First-principles data

formula	symmetry	functional	largest paramagnetic-state d-shell local moment at long times [μ_B]	instantaneous d-shell moment (maximum over sites) [μ_B]	ratio of the quasiparticle effective mass to the band mass
cubic zirconium ruthenium carbide ZrRu3C	Pm-3m	PBEsol+DMFT	0.069	1.526	1.176
CoB	I41/amd	PBEsol+DMFT	0.176	1.414	1.372
Ti3ZnN	P63/mmc	PBEsol+DMFT	0.109	1.619	1.218
tetragonal Ta2Co intermetallic	I4/mcm	PBEsol+DMFT	0.100	1.434	1.076